Crystal  Symmetry  Functional  Result  expt.
Bi2CoTcO6  P21/c  r2SCAN  calculated Eg^dir 1.40 eV  -
IrTeBr  P3m1  HSE06  calculated Eg^dir 2.23 eV  -
thallium tungstate  Fd-3m  r2SCAN  net magnetization 0.0 Bohr magnetons per atom  -
Rh3Sb2S2  I213  r2SCAN  volume 19 Å^3/atom  -
Mg5Co2O8  Immm  r2SCAN+U  calculated E_gap 1.4 eV  -
Tl2AgCuTe2  P4/nmm  HSE06  calculated E_gap 0.6 eV  -
manganese(III) oxide  P21/c  r2SCAN  ρ_calc 4.94 g cm⁻³; cohesive energy 5.01 eV per atom  Mn2O3 (Ia-3): density 4.81 g/cm³ (given as specific gravity); Mn2O3 (phase not stated): cohesive energy 4.71 eV per atom (heats of formation)
Tl4Cu2Fe4O9  C2  r2SCAN  net magnetization 0.0 Bohr magnetons per atom  -